Calculated properties

compound & symmetry & case & method & result & observed \\
\hline
orthorhombic MgSnN2 (magnesium tin nitride) & No. 33 & temperature: 300 & Boltzmann equation in r2SCAN+rVV10 & mean lattice thermal conductivity in r2SCAN with dispersion forces at 300 K 44.7 W/(m K); lattice thermal conductivity in its worst direction at 300 K by the Boltzmann equation in r2SCAN 41.68 W/(m K); ratio of the best direction's lattice thermal conductivity to the worst's at 300 K by the Boltzmann equation in r2SCAN 1.18; mean width of the phonons, as a share of their frequency, at 300 K by the Boltzmann equation in r2SCAN 0.4 %; share of the lattice thermal conductivity that is tunnelling between modes at 300 K by the Boltzmann equation in r2SCAN 0.0 % & - \\
rhombohedral K2BaCu3As3 & No. 167 & - & r2SCAN+rVV10, from the optical spectrum & plasma energy of the free electrons 3.82 eV & - \\
orthorhombic Mg2TiS4 & No. 65 & - & HSE06 & volume 19.3 Å³ per atom & - \\
tetragonal LiNb2Pd2 & No. 139 & - & r2SCAN & formation energy -0.31 eV per atom & - \\
orthorhombic K2SiP2 & No. 72 & - & r2SCAN & volume 27.2 Å³ per atom & - \\
rhombohedral CaNiF6 & No. 148 & - & r2SCAN+U & density 4.02 g/cm³; energy above competing phases 14 meV/atom & - \\
monoclinic KI5O13 & No. 5 & - & PBEsol & change of the mean refractive index with pressure 97.22 10⁻³ per GPa; largest Brillouin figure n⁷p²/ρv 3432.1 10⁻⁹ m² s/kg & - \\
demicheleite-(Cl) (bismuth sulfide chloride) & - & - & r2SCAN+rVV10 & density 5.95 g/cm³; energy above competing phases -36 meV/atom; cohesive energy 3.14 eV/atom & density 6.04 g/cm³ (298 K, X-ray) \\
cubic CaHgIn6 & No. 225 & - & r2SCAN, from the optical spectrum & plasma energy of the free electrons 7.08 eV & - \\
beta-vanadia & No. 11 & - & r2SCAN & static dielectric constant 28.7 & V2O5 (Pmmn): static permittivity 14 \\
rhombohedral Sr2GaSbO6 & No. 148 & - & HSE06 & formation energy -2.28 eV per atom & - \\
orthorhombic La(CN2)F & No. 47 & - & HSE06 & volume 20.6 Å³ per atom & - \\
monoclinic LaICl2 & No. 11 & - & r2SCAN+rVV10 & density 4.73 g/cm³; energy above competing phases -8 meV/atom; cohesive energy 4.59 eV/atom & - \\
trigonal LiNb2Se4 & No. 164 & - & r2SCAN+D4 & energy above competing phases 25 meV/atom & - \\
ZrRuSb & F-43m & - & PBEsol, at 300 K with vibrations & volume at 300 K with vibrations by PBEsol 20.69 Å³ per atom & - \\
rhombohedral NaSnP & No. 160 & - & r2SCAN, of the electrons alone, at long wavelengths & refractive index 2.995; birefringence 0.668 & - \\
orthorhombic Li2BeF4 (lithium tetrafluoroberyllate) & No. 62 & - & r2SCAN+rVV10 & formation energy -3.31 eV per atom & Li2BeF4 (hexagonal, R-3): formation enthalpy -2272.7 kJ/mol (298 K) \\
NaCrTiS4 & Pm & - & r2SCAN+rVV10 & magnetic moment 0.00 μB per atom & - \\
tetragonal Pd3CuH2 & No. 115 & - & isotropic Eliashberg theory in PBEsol & superconducting temperature by isotropic Eliashberg theory 0.0 K & - \\
monoclinic Pd2AsSe3 & No. 4 & element: As & r2SCAN+rVV10 & field gradient Vzz at As 14.15 10²¹ V/m²; asymmetry η of the gradient at As 0.05; quadrupole coupling of ⁷⁵As 106.4 MHz; quadrupole resonance frequency of ⁷⁵As 53.2 MHz & - \\
hexagonal PtAg & No. 187 & - & PBEsol with the coupling to phonons & Sommerfeld coefficient γ 2.32 mJ/(mol K²) & - \\
cubic PdHg2 & No. 225 & - & PBEsol & computed band gap 0.00 eV & - \\
rhombohedral Lu4Nb2O11 & No. 155 & - & r2SCAN & electronic permittivity 3.91; lowest optical vibration at Γ 82 cm⁻¹; highest vibration at Γ, with the longitudinal shift 964 cm⁻¹ & - \\
SrCaCu2O4 & Amm2 & - & r2SCAN & width of the clear window above the lowest plasmon 0.57 eV; width of the hyperbolic range of photon energy 2.17 eV; chroma C* 23; lightness L* 66; redness a* 0.00; yellowness b* 23 & - \\